DFT results

PET-MAD-S 1.6 (machine-learned potential) gives the barium platinum oxide Ba$_{3}$PtO$_{4}$ [I4/mmm] an elastic stiffness c44 of 6.61 GPa and a Poisson's ratio ν$_{H}$ in the Hill approximation of 0.355.

rVV10 predicts that Hf$_{2}$SnSTe$_{4}$Se [P1] has an atomic volume of 30.7 Å3/atom.

DFT-PBEsol predicts that intermetallic Y$_{4}$Ga$_{2}$Al [R$\bar{3}$m] (on the lattice of Ca4Ga2Al) has a density of states within about 0.2 eV of the Fermi energy of 0.932 states/eV per atom.

DFT-PBEsol gives intermetallic BaCaCu$_{2}$Ga$_{2}$ [P$\bar{3}$m1] (remark: without LO-TO splitting) a highest-frequency Γ mode without LO–TO splitting of 222 cm⁻¹.

DFT-PBEsol predicts that Au$_{2}$CdSiSe$_{3}$Te [Cm] has an atomic volume of 25.5 Å3/atom.

PBE0+SOC predicts that the magnesium indium tin arsenide MgIn$_{2}$SnAs$_{4}$ [I$\bar{4}$2m] (at 0.5 GPa) has a calculated bandgap of 1.39 eV.

rigid-ion Morse (force field) gives the magnesium zinc oxide Mg$_{2}$ZnO$_{3}$ [P4/nmm] (+1.5% uniaxial strain along [100]) a strain energy E$_{s}$ of 1.684 meV atom⁻¹ and an applied uniaxial stress (σ > 0 for tension) of 3.798 GPa.

DFT-r2SCAN predicts that the sodium rubidium thallium fluoride NaRb$_{2}$TlF$_{6}$ [R$\bar{3}$] has an atomic volume of 17.0 Å3/atom.

DFT-HSE06 predicts that intermetallic Zr$_{6}$Ti$_{4}$AgAu [I4/mmm] (remark: without LO-TO splitting) has a highest-frequency Γ mode without LO–TO splitting of 235 cm⁻¹.

DFT-PBEsol predicts that intermetallic Ti$_{4}$NbCo [P4/mmm] has a B$_{0}$ of 145 GPa.

r2SCAN+D3(BJ) predicts that the niobium molybdenum sulfide Nb$_{3}$MoS$_{8}$ [R3m] (remark: doubtful: the cell and its end members may not have kept one structure) has a mixing enthalpy with respect to R3m MoS$_{2}$ and R3m NbS$_{2}$ of 5.328 meV atom⁻¹.

DFT-r2SCAN predicts that GeSi$_{3}$O$_{8}$ [Cmmm] has a frequency of the lowest Γ-point optical mode (negative values denote imaginary frequencies) of 214.7 cm⁻¹, an orientation-averaged phonon thermal conductivity at 300 K of 47.77 W/(m·K) and a directionally averaged lattice thermal conductivity at 300 K without isotope scattering of 49.71 W/(m·K).

DFT-HSE06 predicts that BeCu$_{2}$GeTe$_{4}$ [I$\bar{4}$2m] (on the lattice of BeCu2SiTe4) (remark: doubtful) has a calculated smallest valence-to-conduction band gap at the same k-point of 0.433 eV.

optB86b-vdW gives wurtzite CdS [P63mc] a frequency of the lowest Γ-point optical mode (negative values denote imaginary frequencies) of 41.13 cm⁻¹.

DFT-PBEsol predicts that the beryllium cadmium tin arsenide BeCdSn$_{2}$As$_{4}$ [I$\bar{4}$] has a formation energy from the elements of -0.10 eV/atom.

DFT-PBEsol gives La$_{2}$NCl [R$\bar{3}$m] a ρ × λ (directional average) of 33.16 10⁻¹⁶ Ω m², an in-plane ρ$_{0}$ × λ (⊥ c) of 23.81 10⁻¹⁶ Ω m², a Poisson's ratio ν$_{H}$ in the Hill approximation of 0.280, an aggregate compressional wave velocity V$_{P}$ of 4.582 km s⁻¹, a S-wave velocity of the polycrystalline material of 2.531 km s⁻¹ and a Θ$_{D}$ (elastic) of 304.2 K.